gaseous Cu(NMe2)2, name: bis(dimethylamido)copper; G0W0@ωB97X-D3(BJ)//ωB97X-D3(BJ) (remark: not checked against measurements); binding energy of occupied level 25 (counted from the highest, with levels of like energy grouped) 27.0 eV